Simulation summary

Calculations on Ca2LaSc [P4mm] with LDA yield a density of states within about 0.2 eV of the Fermi level of 1.193 states/eV per atom.
With LDA, we obtain for In2 Mg1 P2 [R-3m, #166] a density of states within about 0.2 eV of the Fermi level of 0.086 states/eV per atom.